At the r2SCAN level, monoclinic BaBeGeO4 (Cm) (lattice parameters set to BaBeSiO4 values) shows a mean NN distance of 1.760 Å and an average Ge-site bond length (4 nearest neighbors) of 1.735 Å.
At the r2SCAN level, cubic potassium metatantalate (+5.4% shear, axes [001] and [110]) shows a mean NN distance of 2.150 Å, a distance from tantalum to the closest atom in its first coordination shell of 1.995 Å and a longest Ta bond length in the first coordination shell of 1.996 Å.
According to r2SCAN, rhombohedral InAlN2 (R3m) (+3% (10-10) biaxial strain, out-of-plane dimension fixed) has a mean NN distance of 1.981 Å, a distance from indium to the closest atom in its first coordination shell of 2.134 Å and a longest In bond length in the first coordination shell of 2.245 Å.
According to HSE06+D3, hexagonal Ga2TeS (P6_3mc) (+2.4% (0001) biaxial strain, out-of-plane dimension fixed) has a mean NN distance of 2.494 Å, a distance from tellurium to the closest atom in its first coordination shell of 2.624 Å and a longest Te bond length in the first coordination shell of 2.624 Å.
According to r2SCAN, NiSiGe (Pmn21) (on the lattice of PtSiGe) has a mean NN distance of 2.398 Å and an average Ni-site bond length (8 nearest neighbors) of 2.573 Å.
At the r2SCAN level, trigonal CsTiO6I (P312) (-3% (0001) biaxial strain, out-of-plane dimension fixed) shows a mean NN distance of 2.004 Å, a distance from titanium to the closest atom in its first coordination shell of 1.946 Å and a longest Ti bond length in the first coordination shell of 1.946 Å.
At the HSE06 level, orthorhombic InAlPAs (Pmm2) (+1.5% strain along [001], no Poisson relaxation) shows a mean NN distance of 2.494 Å, a distance from arsenic to the closest atom in its first coordination shell of 2.476 Å and a longest As bond length in the first coordination shell of 2.621 Å.
According to HSE06, trigonal Ti2GeO6 (P-31m) (lattice parameters set to Ti2SnO6 values) has a mean NN distance of 1.990 Å and an average Ge-site bond length (6 nearest neighbors) of 2.005 Å.
According to r2SCAN, rhombohedral LaScIn2O6 (R-3) (lattice parameters set to LaAlIn2O6 values) has a mean NN distance of 2.096 Å and an average Sc-site bond length (6 nearest neighbors) of 2.080 Å.
At the r2SCAN level, cubic Al4As3Bi (P-43m) (lattice parameters set to Ga4As3Bi values) shows a mean NN distance of 2.511 Å and an average Al-site bond length (4 nearest neighbors) of 2.531 Å.
At the HSE06 level, tetragonal NaYW2O8 (I-4) (lattice parameters set to NaBiW2O8 values) shows a mean NN distance of 1.898 Å and an average Y-site bond length (8 nearest neighbors) of 2.426 Å.
At the HSE06 level, tetragonal Be4CdTe5 (I-4m2) (+1.6% strain along [001], no Poisson relaxation) shows a mean NN distance of 2.502 Å, a distance from beryllium to the closest atom in its first coordination shell of 2.459 Å and a longest Be bond length in the first coordination shell of 2.479 Å.
According to r2SCAN, rhombohedral cadmium hafnate (R-3) (lattice parameters set to MgHfO3 values) has a mean NN distance of 2.002 Å and an average Cd-site bond length (6 nearest neighbors) of 2.219 Å.
According to HSE06, monoclinic Al4N3P (Pm) (+3% (001) biaxial strain, out-of-plane dimension fixed) has a mean NN distance of 1.977 Å, a distance from aluminum to the closest atom in its first coordination shell of 1.877 Å and a longest Al bond length in the first coordination shell of 2.039 Å.
According to r2SCAN, hexagonal RbBeP (P6_3/mmc) (lattice parameters set to KBeP values) has a mean NN distance of 2.560 Å and an average Rb-site bond length (18 nearest neighbors) of 3.487 Å.
According to PBEsol, triclinic Ag2SnGeAs2 (P1) (lattice parameters set to Au2SnGeAs2 values) has a mean NN distance of 2.498 Å and an average Ag-site bond length (4 nearest neighbors) of 2.547 Å.
According to r2SCAN, Ta4Mo3 (P6/mmm) has a mean NN distance of 2.690 Å, a unit-cell edge length a of 5.140 Å, a c of 5.331 Å and an average Mo-site bond length (4 nearest neighbors) of 2.570 Å.
At the r2SCAN level, tetragonal YAg3P (P4mm) (lattice parameters set to YPt3P values) shows a mean NN distance of 2.500 Å and an average Ag-site bond length (first coordination sphere) of 2.450 Å.
According to r2SCAN+rVV10, rhombohedral In2As2STe5 (R3m) (lattice parameters set to Bi2As2STe5 values) has a mean NN distance of 2.844 Å and an average In-site bond length (first coordination sphere) of 2.872 Å.
According to r2SCAN, tetragonal Au3Cd2 (I4/mmm) (lattice parameters set to Au3Ag2 values) has a mean NN distance of 2.880 Å and an average Cd-site bond length (12 nearest neighbors) of 2.906 Å.
At the r2SCAN level, Mg4ZnO5 (Immm) (-3% biaxial strain in the (010) plane, other dimensions held) shows a mean NN distance of 2.036 Å, a distance from oxygen to the closest atom in its first coordination shell of 2.023 Å and a longest O bond length in the first coordination shell of 2.106 Å.
According to r2SCAN, rhombohedral Ag3NbSeTe3 (R3m) (lattice parameters set to K3NbSeTe3 values) has a mean NN distance of 2.619 Å and an average Ag-site bond length (5 nearest neighbors) of 3.084 Å.
At the PBEsol level, monoclinic Au6Bi3Te2Se (Cm) (lattice parameters set to Au6Sb3Te2Se values) shows a mean NN distance of 2.710 Å and an average Bi-site bond length (first coordination sphere) of 2.923 Å.
At the r2SCAN level, tetragonal Y2Zn2AsSbO2 (P4mm) (lattice parameters set to La2Zn2AsSbO2 values) shows a mean NN distance of 2.472 Å and an average Y-site bond length (4 nearest neighbors) of 2.305 Å.